Calculated properties

Compound	Space group	Theory	Result
U2Mn12P7	#174	DFT (r2SCAN)	formation energy -0.68 eV atom⁻¹
Hf3Ni4P4	#71	DFT (r2SCAN)	optical reflectivity R at 450 nm 43 %; optical reflectivity R at 550 nm 47 %; optical reflectivity R at 633 nm 48 %; optical reflectivity R at 650 nm 50 %
Rb6CaCl8	#148	hybrid DFT (HSE06)	calculated direct gap E_g^dir 6.23 eV; calculated band gap including spin-orbit coupling 6.17 eV
Ca3Mg2In	#65	DFT (r2SCAN)	modulus of the indium nuclear quadrupole coupling e²Qq/h 75.5 MHz; max. NQR freq. (In) 12.6 MHz
Pu2Ir5B4	#69	DFT (r2SCAN)	PDOS(E_F) of plutonium 6d orbitals per eV per atom of Pu 0.18; PDOS(E_F) of plutonium 5f orbitals per eV per atom of Pu 1.63; PDOS(E_F) of iridium 5d orbitals per eV per atom of Ir 0.13; PDOS(E_F) of boron 2p orbitals per eV per atom of B 0.051
CaPdF6	#163	hybrid DFT (HSE06)	calculated bandgap 4.39 eV
BaMg2In2	#139	DFT (r2SCAN)	hyperbolic bandwidth 0.00 eV; avg. Im ε_inter for λ from 800 to 2500 nm 17
LiFePt6	Fm-3m	DFT (r2SCAN)	average Bader charge of Li 0.87 e; average Bader charge of Fe 1.03 e; average Bader charge of Pt -0.32 e